DFT results

Task: estimate the r2SCAN with spin-orbit coupling result for Sr2Mg7As6 (R-3, #148).
Answer: valley splitting at the valence band maximum (r2SCAN) 0.000 meV

Task: estimate the Boltzmann equation in PET-MAD, on a structure that the potential relaxed and DFT didn't result for K3Ag3P2 (R-3m, #166) (temperature: 300).
Answer: mean lattice thermal conductivity κ_L at 300 K (BTE, machine learning potential) 0.74 W/mK, phonon thermal conductivity in the direction of highest conductivity at 300 K from Boltzmann transport calculations with an ML potential 0.77 W/mK, κ_L along the lowest-κ direction at 300 K (MLIP, BTE) 0.73 W/mK, max-to-min anisotropy ratio of the phonon thermal conductivity at 300 K from BTE calculations with a machine-learned force field 1.05, directionally averaged lattice thermal conductivity κ_L of the isotopically pure crystal at 300 K from the phonon BTE with an ML potential 0.74 W/mK and mean relative phonon linewidth at 300 K (BTE, machine-learning potential) 4.6 %

Q: What does vdW-DF-cx give for AcSI (P4/nmm, #129)?
A: The ρ is 6.62 g/cm³ and the signed distance to the hull of all other phases (positive above) is -22 meV/atom.

Task: estimate the HSE06 hybrid DFT result for cubic Cs3Sb (Fm-3m) (remark: without LO-TO splitting).
Answer: highest Γ-point phonon frequency 69 cm⁻¹

Task: estimate the r2SCAN+rVV10 result for BaCN2 (R3c).
Answer: V/N 19 Å3/atom

Q: What does GGA-PBE give for BaSrMg4 (P63mc)?
A: The calculated band gap is 0.0 eV.

Q: What does r2SCAN+rVV10 give for Cs2LiAsO4 (Cmc2_1, #36)?
A: The calculated band gap is 4.8 eV.

Q: What does r2SCAN, harmonic give for HfBe2Ge2 (P-3m1, #164) (element: Ge)?
A: The lowest optical phonon frequency ω_opt(Γ) in r2SCAN (< 0 if imaginary) is 102 cm⁻¹, the ω_max(Γ) (r2SCAN, no LO-TO splitting) is 512 cm⁻¹, the lowest wavenumber of the cell-doubling phonons calculated with r2SCAN (negative if imaginary) is -24 cm⁻¹, the largest-magnitude imaginary frequency in the r2SCAN phonon spectrum (shown as negative, 0 if none) is -24 cm⁻¹ and the max. phonon freq. (r2SCAN) is 531 cm⁻¹.

Task: estimate the r2SCAN meta-GGA result for Ba2ZnF6 (I4/mmm, #139).
Answer: electronic dielectric constant 2.52, min. optical phonon freq. (Γ point) 69 cm⁻¹ and frequency of the highest optical mode at the Γ point (LO–TO splitting included) 502 cm⁻¹

Q: What does harmonic phonons in HSE06 (as a correction to r2SCAN's) give for sulvanite Cu3VS4 (element: Cu)?
A: The minimum Γ-point optical mode frequency with the HSE06 hybrid functional (imaginary modes negative) is 88 cm⁻¹, the highest Γ-point phonon frequency without LO-TO splitting (HSE06) is 463 cm⁻¹, the HSE06-calculated lowest vibrational frequency among modes that double the unit cell (negative for an unstable mode) is 45 cm⁻¹, the largest imaginary phonon frequency (HSE06, given as negative, 0 if none) is 0 cm⁻¹, the HSE06 maximum phonon frequency ω_max is 476 cm⁻¹ and the first moment of the normalized HSE06 phonon DOS is 233 cm⁻¹.

Task: estimate the r2SCAN meta-GGA result for SrBeSi (P6_3/mmc, #194).
Answer: ρ 3.19 g/cm³, signed distance to the hull of all other phases (positive above) 43 meV/atom, cohesive energy (E_coh) 3.75 eV per atom and total DOS at the Fermi energy 0.22 per eV per atom

Q: What does r2SCAN meta-GGA give for tetragonal barium molybdate?
A: The signed distance to the hull of all other phases (positive above) is -116 meV/atom.

Q: What does HSE06 hybrid DFT give for 1T-Lu2CCl2 (P-3m1)?
A: The calculated smallest direct gap is 1.84 eV.

Task: estimate the Boltzmann equation in PET-OMat, on a structure that the potential relaxed and DFT didn't result for LaDy3Ge3S12 (R3c) (temperature: 300).
Answer: ratio of coherences' conductivity κ_C to total lattice thermal conductivity at 300 K (Boltzmann equation, machine-learned force field) 50 %, proportion of heat-carrying phonon scattering due to 4-phonon interactions at 300 K (Peierls-Boltzmann equation, machine-learning force field) 10 % and phonon mean free path at which the normalized cumulative κ_L reaches 0.5 (BTE with an MLFF, T = 300 K) 3.2 nm

Task: estimate the r2SCAN meta-GGA result for NaTlAl2Se4 (I422).
Answer: electronic dielectric constant 6.34

Q: What does r2SCAN meta-GGA give for Cr2Se2S (C2/m, #12)?
A: The CBM effective mass is 0.63 m_0.